Formula  Symmetry  Case  Theory  Remark  Result
ordered MoS₀.₂₅Se₁.₇₅  #156  (0001) plane strained biaxially by -1%  PBE+D3(BJ)  -  computed direct band gap 1.121 eV
LiLu₄GaS₈  #216  -  GGA-PBEsol  doubtful  computed direct band gap 0.380 eV
Bi₂TeI  #166  -  CHGNet 0.3.0+D3(BJ) (machine-learned potential)  -  mean atomic volume 35.8 Å3/atom
ordered W₀.₅Mo₀.₅NI  #187  under 5 GPa  PBE+D3(BJ)  -  DOS near EF (about ±0.2 eV) 0.385 states/eV per atom
SrNi₂Ge₂  #139  -  GGA-PBEsol  -  DOS near EF (about ±0.2 eV) 0.633 states/eV per atom
Cu3Au-type MnNi₃  -  -  GGA-PBEsol  doubtful: it includes the strain energy of another functional's geometry  heat of formation -0.07 eV atom⁻¹
AgTaO₃  #167  uniaxial strain ∥ [0001]: +1.5%  HSE  -  computed bandgap energy 3.13 eV
L10 NiCu  -  (100) plane strained biaxially by +1.5%  GGA-PBE  doubtful  DOS near EF (about ±0.2 eV) 1.207 states/eV per atom; average in-plane stress (σxx + σyy)/2 (tensile > 0) 4.327 GPa
CdPtSe₂  #164  -  SevenNet-0 (machine-learned potential)  -  C11 44.20 GPa; C12 25.58 GPa; C13 13.85 GPa; C33 13.68 GPa; C44 -2.85 GPa; highest zone-center phonon frequency of the computed cell 179.6 cm^-1
Ag₄CuAl₅  #187  -  GGA-PBE  doubtful: it includes the strain energy of another functional's geometry  heat of formation -0.05 eV atom⁻¹
GeTiO₄  #149  (0001) plane strained biaxially by -1%  r²SCAN  -  computed direct band gap 4.593 eV
GaB₃N₃P  #8  -  BLYP  doubtful: it includes the strain energy of another functional's geometry  heat of formation -0.47 eV atom⁻¹
InAg₂BiSb₂  #160  -  PET-OMat-S (machine-learned potential)  -  C11 51.39 GPa; C12 44.08 GPa; C13 42.56 GPa; C33 51.09 GPa; C44 3.52 GPa
Co₁₀NiCu  #156  -  MACE-MPA-0 (machine-learned potential)  -  bulk elastic modulus 193 GPa
Mg8S4Se3Te  P3m1  +2.25% biaxial strain in the (0001) plane  r²SCAN  -  energy relative to the unstrained structure 7.155 meV atom⁻¹; average in-plane stress (σxx + σyy)/2 (tensile > 0) 2.034 GPa
HfZrS4  -  sheet, +1.5% biaxial strain in its plane  GGA-PBE  doubtful  effective mass of electrons 0.55 m₀